Calculated properties

When a surface Zn atom (bonded to 3 O, and to Br of the adsorbate; 1.4 Å below the adsorbate-free surface's top heavy atom; one of 2 alike) beside reacted HBr (split into Br (on Zn) and H (on O)) on hydroxyl-covered wurtzite-type ZnO(0001) bearing 5.6 bridge-bonded OH groups per square nanometer (adsorbate coverage of 0.92 per nm²) is calculated with r²SCAN ΔSCF on r²SCAN+rVV10 geometries (remark: its lab check passed, but had no case like this; the slab has an unscreened polarization field; the slab's own field lowers the top's lines by roughly 0.2 eV against the substrate's; its calibration, in a metal, may not carry over; other products may be lower), the binding energy E_b of the zinc 2p3/2 level with respect to the vacuum level of the surface without adsorbates (calibrated to one measured line) is 1024.57 eV. When a surface Zn atom (bonded to 3 O, and to N of the adsorbate; 1.2 Å below the adsorbate-free surface's top heavy atom) beside reacted Ti(NMe2)4 (split into C6H18N3Ti (on O and Zn) and C2H6N (on Ga)) on InGaZnO₄ (amorphous, bare surface) (adsorbate coverage of 0.86 per nm²) is calculated with r²SCAN ΔSCF on r²SCAN+rVV10 geometries (remark: its lab check passed, but had no case like this; one small patch, and a learned potential made the glass; its calibration, in a metal, may not carry over; other products may be lower), the binding energy E_b of the zinc 2p3/2 level with respect to the vacuum level of the surface without adsorbates (calibrated to one measured line) is 1027.46 eV.